1. OsMn5V4 [#65]: DFT (PBEsol) energy of mixing ΔE_mix (reference states: V2Mn3 and V2Os3, both in space group I4/mmm) -11.09 meV per atom, Poisson's ratio from the Hill-averaged bulk and shear moduli 0.303, aggregate compressional wave velocity VP 6.673 km/s, speed of sound (shear waves, polycrystal) 3.548 km/s, θD from elastic constants 519.7 K